Calculated properties

When LiBaAlF6 [P21/c] is calculated with r2SCAN, the smallest cell that fits Ge(001) within 2% is 193 Å² and the strain at the best simple match to Ge(001) is 11.5 %.
We ran r²SCAN+rVV10 on LaCuOSe(100) grown on MoSe₂(0001) and found that its work of separation is 0.445 J/m², its shortest distance across is 3.27 Å and its interface dipole is -0.411 eV.
We ran r²SCAN with HSE06 band edges on Zr5Si3 on SiGe(001) and found that its electron barrier is 0.512 eV and its hole barrier is 0.522 eV.
We ran r²SCAN+rVV10 on C2/m Al2O3(100) on R-3 In6WO12(11-20) and found that its work of separation is 0.862 J/m², its shortest distance across is 1.90 Å and its interface dipole is 0.304 eV.
When Im-3m Na(100) on Pm-3m LaCd(100) is calculated with r²SCAN+rVV10, the work of separation is 0.970 J/m², the shortest distance across is 2.91 Å and the contact potential is -1.28 eV.
When ScHfZr [Cmcm] is calculated with r2SCAN, the bulk modulus is 85 GPa.
We ran r²SCAN+rVV10 with HSE06 band edges on the δ-NbN(100)/MgSb₂O₆(100) interface (remark: this method failed a lab check: a barrier's change between two metals on one substrate) and found that its electron barrier is -0.177 eV and its hole barrier is 3.45 eV.
When ThN(100) grown on GeSe(001) is calculated with r²SCAN+rVV10, the shortest distance across is 2.03 Å and the interface dipole is -1.37 eV.
When CuBe2GaS4 [I-42m] is calculated with r2SCAN, the formation energy is -0.94 eV/atom.
When CdI2 on PtSeS is calculated with r²SCAN+rVV10, the binding energy is 11.8 meV/Å², the spacing is 3.52 Å and the interface dipole is -0.167 eV.
We ran r²SCAN+rVV10 on Al(100) grown on ScTe(101̄1), coincidence cell 3 and found that its work of separation is 1.74 J/m², its shortest distance across is 2.86 Å and its contact potential is 0.800 eV.
When TiSi(110) grown on HfSe₃(101̄), coincidence cell 2 is calculated with r²SCAN+rVV10 (remark: this method failed a lab check: work of separation), the work of separation is 1.49 J/m².